C_O with added F near the a-Al₂O₃/a-InGaZnO₄ interface, 2.8 Å deep in a-InGaZnO₄, measured from interface 1 / HSE06 (remark: one site in one model; shallow levels aren't counted; includes a wider rearrangement of the stack) / preferred charge state for a Fermi level at the valence band top of amorphous InGaZnO₄ 5 e
oxygen-vacancy–nitrogen complex near the amorphous SiO₂/amorphous InGaZnO₄ interface (model no. 2), 6.6 Å deep in a-InGaZnO₄, measured from interface 1 / HISS (remark: one site in one model; shallow levels aren't counted; the passivant doesn't stay bonded at the defect; the defect moves or rebonds away from this site; includes a wider rearrangement of the stack; a more oxidized form may be more stable) / preferred charge state for a Fermi level at the valence band top of amorphous InGaZnO₄ 5 e